DFT results

When Mo2ReS4Se2 [P3m1] is calculated with v2-sregTM, the calculated band gap is 0.00 eV.
We ran DFT-LDA on ordered MnTe0.375Se0.625 [Cm] (remark: not the ground state) and found that its calculated band gap is 0.00 eV.
Experiment gives BiNbO4 (phase not stated) a band gap of 2.6 eV. We ran HSE on BiNbO4 [I41/amd] and found that its calculated band gap is 3.91 eV.
We ran DFT-LDA on Co12Cu3Pd [P-6m2] and found that its calculated band gap is 0.00 eV.
When MnCdGe2As4 [I-4] is calculated with HSE, the calculated band gap is 0.55 eV.
When SrMgNi2Si2 [P-3m1] is calculated with r²SCAN, the calculated band gap is 0.00 eV.
When NaBaCoH6 [F-43m] (+3.38% shear, axes [110] and [001]) is calculated with GGA-PBEsol, the calculated band gap is 1.83 eV.
We ran r2SCAN+D3(BJ) on ReF6 [R-3] (P = 1 GPa) and found that its calculated band gap is 0.33 eV.
We ran GGA-PBEsol on Hf2VWNi2Si6 [Cm] and found that its calculated band gap is 0.00 eV.
When NbF4 [I4/mmm] (+1% biaxial strain in the (001) plane) is calculated with DFT-LDA, the calculated band gap is 0.00 eV.
When Hg2Cd3Se4Te [Imm2] (-2% biaxial strain in the (100) plane) is calculated with r²SCAN (remark: doubtful: the gap is so narrow that the bands may be crossed or inverted), the calculated band gap is 0.09 eV.
We ran HSE on Sr3RuFe2Se9 [P-3m1] (remark: doubtful) and found that its calculated band gap is 0.00 eV.
When CuTeBiSe [R3m] is calculated with DFT-LDA, the calculated band gap is 0.42 eV.
We ran HSEsol+SOC on Ti3TaC3 [Cmcm] and found that its calculated band gap is 0.00 eV.
When HgCu5 [P-62m] is calculated with MS2, the calculated band gap is 0.00 eV.
When Rb2KNb3O9 [P3m1] is calculated with DFT-LDA, the calculated band gap is 2.09 eV.